conversion of adsorbed CH3OH to adsorbed CH2OH plus adsorbed hydrogen on Ru(10-15) covered beforehand by 2.2 TMM per nm², 1.35 nm² cell, tmm: trimethylenemethane; optB88-vdW//rev-vdW-DF2 (remark: the same calculation in rev-vdW-DF2 missed its lab check on clean surfaces' barriers; the layer rearranges into a lower form than its reference; the layer has a lower arrangement that the search missed; the barrier may be far too high, as the path may not begin at the reactant's lowest pose; counts from the reactant's rearranged layer; the top may be too high, as its layer is in a higher form than the reactant's; the search may have missed a lower arrangement of the layer); energy barrier for the surface reaction from the adsorbed initial state: 0.71 eV; reverse activation energy relative to the separately adsorbed products: 0.87 eV
decomposition of surface-bound IrH(CO)4 to surface-bound Ir(CO)4 and H on Ir(111) with 5.8 coadsorbed NH per nm², 1.03 nm² surface supercell; RPBE//rev-vdW-DF2 (remark: the layer rearranges into a higher form than its reference, and a lower one may exist; an adsorbed state may be short-lived); energy barrier for the surface reaction from the adsorbed initial state: 0.11 eV
elementary step Al(CH3)3* → Al(CH3)2* + CH3* on the Rh(211) surface precovered by acetylacetonate (1.7 per nm²), 1.78 nm² cell, acac: acetylacetonate; rev-vdW-DF2 (remark: this method missed its lab check on clean surfaces' barriers; an adsorbed state may be short-lived; it may split as it lands; only an estimate, as no saddle converged); energy barrier for the surface reaction from the adsorbed initial state: 0.29 eV